First-principles data

| formula | case | functional | avg. bond length (stretching bonds) [Å] | bond-projected interatomic force constant in Cartesian coordinates [eV/Å²] | dHB(H···O) [Å] |
|---|---|---|---|---|---|
| α-cristobalite SiO2(101) surface with 4.9 single silanol groups per nm² | band of the O-H stretch of weakly hydrogen-bonded OH bonded to Si (2 modes per cell) at the reacting site before the step O-Ru(C5H5)* + HCOOH → O-Ru(O2CH)* + CpH (earlier: RuCp2 binds at O-H and loses Cp as CpH), supercell cross-section 1.6 nm² | r²SCAN+rVV10 | 0.969 | 46.7 | 2.26 |